Computed values

compound & case & functional & remark & result \\
\hline
Sb_Si substituent at a Si dangling-bond site with three N back-bonds near the Si3N4/polar-Al0.25Ga0.75N interfaces & amorphous Si3N4 on Al0.25Ga0.75N(000-1) (N face), interface no. 2, 5.1 Å from the interface into the Si3N4 & DFT (r2SCAN) & one site in one model; one charge is only metastable; the glass itself may hold the carrier; its depth differs with its charge; the same calculation in HSE06 missed its lab check & transition level above valence band of Al0.25Ga0.75N (+1/0) 0.63 eV \\
a Ga dangling bond (backed by three N) with Si in place of the Ga near the interface of SiO2 on the polar faces of Al0.25Ga0.75N & 0.5 Å into the Al0.25Ga0.75N from interface 1, the metal face, (0001), of Al0.25Ga0.75N against SiO2 & hybrid DFT (HSE06) & one site in one model; this method missed its lab check & transition level above valence band of Al0.25Ga0.75N (+1/0) 2.88 eV \\
N_O centre near the interface of Al2O3-capped Al0.25Ga0.75N(0001) & N-face (000-1) Al0.25Ga0.75N/a-Al2O3 interface 2, site 2.9 Å into the Al2O3, bonded to 3 Al & HISS & one site in one model; a metastable level in HSE06; not converged with the cell's size; its depth differs with its charge; the same calculation in HSE06 missed its lab check & transition level above valence band of Al0.25Ga0.75N (+2/+1) 2.35 eV \\